Compound, Symmetry, System, Functional, Remark, Result
Pb4SnSe2Te3, Imm2, -, SOGGA, doubtful: it includes the strain energy of another functional's geometry, ΔEf -0.37 eV atom⁻¹
Zn3AuSr4, Pmm2, "neutral vacant zinc site (site 3 of 3), supercell of 32 atoms", r2SCAN+SOC, -, DOS near EF (about ±0.4 eV) 0.751 states/eV per atom
Bi2Rh3S2, R-3m, "manganese substituting for rhodium, 1 out of 12", hybrid DFT (HSE06), doubtful, substitution energy -0.14 eV
Bi2STeI2, Pm, -, r2SCAN+D3(BJ), -, average volume per atom 36.9 Å³/atom
Ru5CrSi4, P4/mmm, -, DFT (PBEsol), not the ground state, DOS near EF (about ±0.2 eV) 0.414 states/eV per atom; G_Hill 124.4 GPa; VRH-averaged elastic modulus E 319.0 GPa; single-crystal elastic constant C11 445.2 GPa; single-crystal elastic constant C12 80.87 GPa; single-crystal elastic constant C13 178.6 GPa
PtCaSi (010) surface, Pnma, d_slab = 4.3 Å, rev-vdW-DF2, -, work function 2.91 eV
Sc4C2F3, -, "phosphorus substituting for carbon in a sheet, 1 out of 8", DFT (r2SCAN), -, unit-cell parameter a 3.333 Å; thickness between the outermost atoms 10.42 Å; mean distance between the dopant and its 6 nearest neighbours 2.425 Å; areal strain based on area per atom 3.002 %
Cu2GeSe2Te, Imm2, "(010) surface, 11.9 Å film", DFT (r2SCAN), -, ionisation energy 4.54 eV
Ga2In2Se3Te, -, "neutral vacant gallium site (next to 1 In, 1 Se and 2 Te) in a sheet, 32-atom cell, μi = μi(pure element)", DFT (PBEsol), -, formation energy 2.00 eV
Ag2NaAsO4, I-42m, -, DFT (r2SCAN), -, ΔEf -1.10 eV atom⁻¹
ZnCd5S4Te2, Pmm2, -, DFT (r2SCAN), -, ΔEf -0.70 eV atom⁻¹
NiPdHf (110) surface, I4mm, d_slab = 9.3 Å, hybrid DFT (HSE06), doubtful: it includes the strain energy of another functional's geometry, surface energy per unit area 1.66 J m⁻²
Rh3Nb13, Amm2, "silver substituting for rhodium (next to 12 Nb and 2 Rh), 1 out of 6", N12, -, DOS near EF (about ±0.4 eV) 0.893 states/eV per atom
AlPd2ScSr (100) surface, I-4m2, d_slab = 8.5 Å, vdW-DF, doubtful, DOS near EF (about ±0.2 eV) 0.756 states/eV per atom
dicopper telluride, Cmcm, "nanosheet, number of layers: 1", r2SCAN+rVV10, doubtful, energy of cleavage 0.60 J m⁻²
NbMoSn4, I4/mcm, "Sb substituting for Sn, 1 in 16", r2SCAN+SOC, -, DOS near EF (about ±0.4 eV) 0.552 states/eV per atom